Calculations on an O atom (bonded to 2 In, 1 Ga and 1 Zn at 1.85 to 2.46 Å) in amorphous In-Ga-Zn oxide (In:Ga:Zn = 2:1:1) (defect-free, quenched sample 6) with LAK on r²SCAN geometries (remark: such values missed their lab check; a learned potential made the glass) yield a quadrupole coupling C_Q of ¹⁷O of -1.97 MHz.
With DFT-PBEsol, we obtain for Al substituting for Cu at the metastable form of the coincidence interface of Al-terminated θ-CuAl2(001) with Ta-terminated WC-type TaN(0001) (TaN strained 0.1% and -3.7% to fit a 3:15 surface-cell match at 15°, antisite density one per 1.08 nm²) (remark: not checked against measurements; an idealized interface, with no sites tried inside the TaN; the clean interface may be only metastable) a segregation energy from a substitutional site in bulk CuAl2 (negative if bound) (most stable site) of -1.06 eV.
With r²SCAN on r²SCAN+rVV10 geometries, we obtain for a B atom (bonded to 3 H, and to 3 Rh of the surface) of intact adsorbed BH3 on bare (111)-oriented rhodium surface (coverage = 1.01/nm2) a Bader charge of B (ground state) of 1.18 e, a Bader charge of B (with the core hole, counting its charge) of -0.33 e and an adsorbate's gain of Bader electrons with the core hole (which overstates the charge transfer) of 1.15.
With PBE0-D3(BJ)/SMD//B3LYP-D4, we obtain for aqueous-phase Si–Si bond scission by water (aided by NH<sub>3</sub>) in the SiH<sub>2</sub>(SiH<sub>3</sub>)-SiH<sub>3</sub> cluster model of Si (microsolvated by 3 extra waters, 1 mol/L etchant, associative route) (remark: this method missed its lab check) a Gibbs energy of the product complex relative to the separated reactants (25 °C) of -27.1 kJ/mol.
Calculations on gaseous AlH2F with PBE0-D3(BJ) yield a dipole moment of 1.42 D, a HOMO energy of -8.81 eV, a calculated HOMO-LUMO gap of 7.37 eV, a zero-point energy of 40.1 kJ/mol, a standard entropy at 298 K of 241 J/(mol K) and a harmonic wavenumber of the strongest infrared band of 623 cm-1.
Calculations on an O atom (neighbours Zn at 1.94 Å (which has 5 O), Zn at 2.02 Å (4 O), In at 2.08 Å (5 O), Zn at 2.19 Å (4 O); 2.21 Å from the defect) at an O vacancy holding one H (charge -1; as H on metal; the missing O was bonded to 1 In and 3 Zn; nearest metals Ga at 1.5 Å, In at 1.8 Å, Zn at 2.5 Å, Zn at 2.6 Å and Zn at 3.3 Å) in amorphous In-Ga-Zn oxide (In:Ga:Zn = 1:1:4) with LAK ΔSCF on r²SCAN geometries (remark: not checked against measurements; a learned potential made the glass; metals trap two of the electrons, and in HSE06 such forms are almost never as stable as charge +1; without the cell's charged background, about 0.2 eV higher per unit of positive charge) yield a core-level O 1s binding-energy shift (relative to its element's mean in the defect-free film) of -1.47 eV.
With ωB97M-V//ωB97X-D3(BJ), we obtain for gaseous HSCH (remark: not checked against measurements) an adiabatic ionization energy of 8.66 eV.
Calculations on H trapped at a vacancy of N in TiN (space group Fm-3m) (H next to 6 Ti) with DFT (r2SCAN) (remark: rough, from a coarse k-mesh) yield a relaxation volume of 0.2 Å³.